DFT results

formula, space group, theory, result, lab value
K2HgGeTe4, I-42m, r²SCAN with independent particles and HSE06's gap, polarization anisotropy of the absorption onset 0.44 eV; high-frequency dielectric constant ε∞ in the independent-particle approximation 7.42; photovoltaic efficiency limit for an absorber thickness of 30 nm 7.9 %; abs. coeff. (589 nm) 9.33 per μm, -
cadmium diarsenide, I4122, r²SCAN+D4 with independent particles and HSE06's gap, polarization anisotropy of the absorption onset 0.25 eV; photovoltaic efficiency limit for an absorber thickness of 500 nm 13.9 %; high-frequency dielectric constant ε∞ in the independent-particle approximation 12.15; abs. coeff. (589 nm) 9.98 per μm, electronic permittivity 10 (high-frequency reflectivity)